Simulation summary

Compound & Functional & Remark & Interfacial energy of the grain boundary [J m⁻²] \\
\hline
W grain boundary (bcc, Σ25, symmetric tilt, rotation axis [11$\bar{2}$], plane (534)) & RPBE & the same calculation in r2SCAN missed its lab check & 2.274 \\